We ran HSE03 on Sb substituting for Ge (site 3 of 3) in LiCo6Ge6 (space group P-31m) (1 in 18) and found that its density of electronic states g(E) within roughly 0.4 eV on either side of the Fermi level is 0.245 states/eV per atom.